## Rb3PaU2O9 [#164]
r2SCAN shifted to the HSE06 gap results
absorption threshold for vertical transitions at α = 1 μm⁻¹: 5.80 eV
computed offset of the absorption onset above the band gap: 1.92 eV
absorption threshold for vertical transitions at α = 10 μm⁻¹: 5.84 eV
optical absorption coefficient for vertical transitions at a wavelength of 589 nm: 0.00 per μm
ideal solar cell efficiency for a 0.5 μm thick absorber with direct absorption only: 0.0 %

## Rb4CeAc3S8 [R-3m]
r2SCAN+rVV10 shifted to the HSE06 gap results
absorption threshold for vertical transitions at α = 1 μm⁻¹: 5.34 eV
computed offset of the absorption onset above the band gap: 2.02 eV
absorption threshold for vertical transitions at α = 10 μm⁻¹: 5.47 eV
optical absorption coefficient for vertical transitions at a wavelength of 589 nm: 0.00 per μm
ideal solar cell efficiency for a 0.5 μm thick absorber with direct absorption only: 0.4 %

## C19H21NO3 [#1]
r2SCAN+rVV10 shifted to the HSE06 gap results
absorption threshold for vertical transitions at α = 1 μm⁻¹: 5.07 eV
computed offset of the absorption onset above the band gap: 0.03 eV
absorption threshold for vertical transitions at α = 10 μm⁻¹: 5.08 eV
optical absorption coefficient for vertical transitions at a wavelength of 589 nm: 0.00 per μm
ideal solar cell efficiency for a 0.5 μm thick absorber with direct absorption only: 0.0 %

## Rb2KTl3Br6 [#12]
r2SCAN+rVV10 shifted to the HSE06 gap results
absorption threshold for vertical transitions at α = 1 μm⁻¹: 4.30 eV
computed offset of the absorption onset above the band gap: 0.17 eV
absorption threshold for vertical transitions at α = 10 μm⁻¹: 4.89 eV
optical absorption coefficient for vertical transitions at a wavelength of 589 nm: 0.00 per μm
ideal solar cell efficiency for a 0.5 μm thick absorber with direct absorption only: 0.0 %

## Na2(SH)I [#11]
r2SCAN shifted to the HSE06 gap results
absorption threshold for vertical transitions at α = 1 μm⁻¹: 4.56 eV
computed offset of the absorption onset above the band gap: 0.03 eV
absorption threshold for vertical transitions at α = 10 μm⁻¹: 5.48 eV
optical absorption coefficient for vertical transitions at a wavelength of 589 nm: 0.00 per μm
ideal solar cell efficiency for a 0.5 μm thick absorber with direct absorption only: 0.0 %

## CsGeH3 [#62]
r2SCAN shifted to the HSE06 gap results
absorption threshold for vertical transitions at α = 1 μm⁻¹: 3.50 eV
computed offset of the absorption onset above the band gap: 0.09 eV
absorption threshold for vertical transitions at α = 10 μm⁻¹: 3.86 eV
optical absorption coefficient for vertical transitions at a wavelength of 589 nm: 0.00 per μm
ideal solar cell efficiency for a 0.5 μm thick absorber with direct absorption only: 1.2 %

## K3InSe3 [#12]
r2SCAN+rVV10 shifted to the HSE06 gap results
absorption threshold for vertical transitions at α = 1 μm⁻¹: 3.06 eV
computed offset of the absorption onset above the band gap: 0.14 eV
absorption threshold for vertical transitions at α = 10 μm⁻¹: 3.70 eV
optical absorption coefficient for vertical transitions at a wavelength of 589 nm: 0.00 per μm
ideal solar cell efficiency for a 0.5 μm thick absorber with direct absorption only: 3.8 %

## RaSrO2 [#166]
r2SCAN shifted to the HSE06 gap results
absorption threshold for vertical transitions at α = 1 μm⁻¹: 3.92 eV
computed offset of the absorption onset above the band gap: 0.09 eV
absorption threshold for vertical transitions at α = 10 μm⁻¹: 4.87 eV
optical absorption coefficient for vertical transitions at a wavelength of 589 nm: 0.00 per μm
ideal solar cell efficiency for a 0.5 μm thick absorber with direct absorption only: 0.1 %